DFT results

According to ωB97M-V//PBE0-D3(BJ) in PySCF, the gas-phase reaction SiCl2(OH2) → SiCl2 + H2O (remark: not checked against measurements) has a bond dissociation enthalpy at 298 K of 48.5 kJ/mol.
At the ωB97M-V//PBE0-D3(BJ) level, the gas-phase reaction Pd(allyl)2 → Pd(allyl) + allyl (remark: not checked against measurements; unsure, as CCSD(T) disagrees) shows a bond dissociation enthalpy at 298 K of 285.1 kJ/mol, a Gibbs energy of reaction at 298 K and 1 bar of 223 kJ/mol, a Gibbs energy of reaction at 500 K and 1 bar of 181 kJ/mol and a Gibbs energy of reaction at 700 K and 1 bar of 139 kJ/mol.
At the CCSD(T)//PBE0-D3(BJ) level, the gas-phase reaction HfFCl3 → HfFCl2 + Cl (remark: not checked against measurements) shows a bond dissociation enthalpy at 298 K of 503.8 kJ/mol.
At the r²SCAN-D4//PBE0-D3(BJ) level, the gas-phase reaction SnH3(nPr) → SnH3 + nPr shows a bond dissociation enthalpy at 298 K of 244.0 kJ/mol.
At the ωB97M(2)//PBE0-D3(BJ) level, the gas-phase reaction SeH(OtBu) → SeH + OtBu (remark: not checked against measurements) shows a bond dissociation enthalpy at 298 K of 225.2 kJ/mol.
According to ωB97M(2)//PBE0-D3(BJ), the gas-phase reaction GeMe3Et → GeMe3 + Et has a bond dissociation enthalpy at 298 K of 328.2 kJ/mol.
According to ωB97M(2)//PBE0-D3(BJ), the gas-phase reaction Mg(OiPr)2 → Mg(OiPr) + OiPr (remark: not checked against measurements) has a bond dissociation enthalpy at 298 K of 385.6 kJ/mol.
At the ωB97M(2)//PBE0-D3(BJ) level, the gas-phase reaction AlBr3(CO) → AlBr3 + CO (remark: this method missed its lab check) shows a bond dissociation enthalpy at 298 K of 44.5 kJ/mol.
According to r²SCAN-D4//PBE0-D3(BJ), the gas-phase reaction ReCp(CO)2(NCMe) → ReCp(CO)(NCMe) + CO (NCMe: acetonitrile) (remark: not checked against measurements; a ground state's spin is unsure) has a bond dissociation enthalpy at 298 K of 300.9 kJ/mol.
According to ωB97M(2)//PBE0-D3(BJ), the gas-phase reaction GaEt3(NCMe) → GaEt3 + MeCN (NCMe: acetonitrile) (remark: this method missed its lab check) has a bond dissociation enthalpy at 298 K of 46.7 kJ/mol.
According to ωB97M-V//PBE0-D3(BJ), the gas-phase reaction Pb(OiPr)2 → Pb(OiPr) + OiPr (remark: not checked against measurements) has a bond dissociation enthalpy at 298 K of 275.1 kJ/mol, a Gibbs energy of reaction at 298 K and 1 bar of 222 kJ/mol, a Gibbs energy of reaction at 500 K and 1 bar of 182 kJ/mol and a Gibbs energy of reaction at 700 K and 1 bar of 142 kJ/mol.
At the ωB97M-V//PBE0-D3(BJ) level, the gas-phase reaction Fe(dmp)3 → Fe(dmp)2 + dmp (dmp: 3-dimethylaminopropyl) (remark: not checked against measurements; a ground state's spin is unsure) shows a bond dissociation enthalpy at 298 K of 138.4 kJ/mol, a Gibbs energy of reaction at 298 K and 1 bar of 67 kJ/mol, a Gibbs energy of reaction at 500 K and 1 bar of 17 kJ/mol and a Gibbs energy of reaction at 700 K and 1 bar of -32 kJ/mol.
According to PBE0-D3(BJ), the gas-phase reaction OsO4 → OsO3 + O (remark: not checked against measurements) has a bond dissociation enthalpy at 298 K of 429.9 kJ/mol and a reaction entropy at 298 K and 1 bar of 159 J/(mol K).
At the PBE0-D3(BJ) level, the gas-phase reaction Zr(NMe2)3(SH) → Zr(NMe2)3 + SH (remark: not checked against measurements) shows a bond dissociation enthalpy at 298 K of 396.7 kJ/mol and a reaction entropy at 298 K and 1 bar of 140 J/(mol K).
At the ωB97M-V//PBE0-D3(BJ) level, the gas-phase reaction Hf(NMe2)4(NHMe2) → Hf(NMe2)4 + HNMe2 (remark: not checked against measurements) shows a bond dissociation enthalpy at 298 K of 63.0 kJ/mol, a Gibbs energy of reaction at 298 K and 1 bar of 5 kJ/mol, a Gibbs energy of reaction at 500 K and 1 bar of -34 kJ/mol and a Gibbs energy of reaction at 700 K and 1 bar of -72 kJ/mol.
According to r²SCAN-D4//PBE0-D3(BJ), the gas-phase reaction CoCp(CO)(CNMe) → CoCp(CNMe) + CO (CNMe: methyl isocyanide) (remark: this method missed its lab check) has a bond dissociation enthalpy at 298 K of 190.4 kJ/mol.
At the PBE0-D3(BJ) level, the gas-phase reaction Zr(NiPr2)(OMe)3 → Zr(OMe)3 + NiPr2 (remark: not checked against measurements) shows a bond dissociation enthalpy at 298 K of 340.8 kJ/mol and a reaction entropy at 298 K and 1 bar of 193 J/(mol K).
According to CCSD(T)//PBE0-D3(BJ), the gas-phase reaction In(NMe2)2(OiPr) → In(NMe2)2 + OiPr (remark: not checked against measurements; the program warned about an electronic state) has a bond dissociation enthalpy at 298 K of 314.2 kJ/mol.
According to CCSD(T)//PBE0-D3(BJ), the gas-phase reaction FeCpI(CO)2 → FeCp(CO)2 + I (remark: a large T1 diagnostic) has a bond dissociation enthalpy at 298 K of 217.7 kJ/mol.
According to PBE0-D3(BJ), the gas-phase reaction SbCl3(CO) → SbCl3 + CO (remark: not checked against measurements; a ligand is only loosely held) has a bond dissociation enthalpy at 298 K of 9.3 kJ/mol and a reaction entropy at 298 K and 1 bar of 107 J/(mol K).
According to r²SCAN-D4//PBE0-D3(BJ), the gas-phase reaction SnH(NMe2)3 → SnH(NMe2)2 + NMe2 (remark: not checked against measurements) has a bond dissociation enthalpy at 298 K of 200.3 kJ/mol.
At the r²SCAN-D4//PBE0-D3(BJ) level, the gas-phase reaction Ti(OMe)4(NCMe) → Ti(OMe)4 + MeCN (NCMe: acetonitrile) (remark: not checked against measurements; a ligand is only loosely held) shows a bond dissociation enthalpy at 298 K of 21.7 kJ/mol.
According to ωB97M(2)//PBE0-D3(BJ), the gas-phase reaction Fe(CO)3 → Fe(CO)2 + CO (remark: this method missed its lab check) has a bond dissociation enthalpy at 298 K of 187.5 kJ/mol.
According to ωB97M-V//PBE0-D3(BJ), the gas-phase reaction Ti(NMe2)4(OMe2) → Ti(NMe2)4 + Me2O (remark: not checked against measurements; a ligand is only loosely held) has a bond dissociation enthalpy at 298 K of 14.4 kJ/mol, a Gibbs energy of reaction at 298 K and 1 bar of -28 kJ/mol, a Gibbs energy of reaction at 500 K and 1 bar of -60 kJ/mol and a Gibbs energy of reaction at 700 K and 1 bar of -92 kJ/mol.
According to r²SCAN-D4//PBE0-D3(BJ), the gas-phase reaction Sn(Me-amd)2 → Sn(Me-amd) + Me-amd (Me-amd: N,N'-dimethylacetamidinato) (remark: not checked against measurements) has a bond dissociation enthalpy at 298 K of 281.4 kJ/mol.
At the ωB97M-V//PBE0-D3(BJ) level, the gas-phase reaction ReCl(CO)5 → ReCl(CO)4 + CO (remark: not checked against measurements) shows a bond dissociation enthalpy at 298 K of 120.6 kJ/mol, a Gibbs energy of reaction at 298 K and 1 bar of 73 kJ/mol, a Gibbs energy of reaction at 500 K and 1 bar of 40 kJ/mol and a Gibbs energy of reaction at 700 K and 1 bar of 7 kJ/mol.
At the r²SCAN-D4//PBE0-D3(BJ) level, the gas-phase reaction SeCl(OSiMe3) → SeCl + OSiMe3 (remark: not checked against measurements) shows a bond dissociation enthalpy at 298 K of 263.1 kJ/mol.
At the ωB97M-V//PBE0-D3(BJ) level, the gas-phase reaction S(NEtMe)2 → S(NEtMe) + NEtMe (remark: not checked against measurements) shows a bond dissociation enthalpy at 298 K of 199.7 kJ/mol, a Gibbs energy of reaction at 298 K and 1 bar of 137 kJ/mol, a Gibbs energy of reaction at 500 K and 1 bar of 94 kJ/mol and a Gibbs energy of reaction at 700 K and 1 bar of 52 kJ/mol.
According to PBE0-D3(BJ), the gas-phase reaction BHBr2 → BBr2 + H (remark: not checked against measurements) has a bond dissociation enthalpy at 298 K of 415.0 kJ/mol and a reaction entropy at 298 K and 1 bar of 117 J/(mol K).
According to ωB97M(2)//PBE0-D3(BJ), the gas-phase reaction MgCl(SH) → MgCl + SH (remark: not checked against measurements) has a bond dissociation enthalpy at 298 K of 334.0 kJ/mol.
According to ωB97M(2)//PBE0-D3(BJ), the gas-phase reaction TiCp2(NEtMe)2 → TiCp2(NEtMe) + NEtMe (remark: not checked against measurements) has a bond dissociation enthalpy at 298 K of 205.8 kJ/mol.
At the r²SCAN-D4//PBE0-D3(BJ) level, the gas-phase reaction Y(vinyl)3 → Y(vinyl)2 + vinyl (remark: not checked against measurements) shows a bond dissociation enthalpy at 298 K of 321.3 kJ/mol.